Computed values

Task: estimate the PBE result for HInO2 (Pmn21, #31) ((001) in-plane biaxial strain of -3.6%, no out-of-plane cell relaxation) (remark: doubtful).
Answer: hole mass (harmonic mean over directions) 1.508 m_e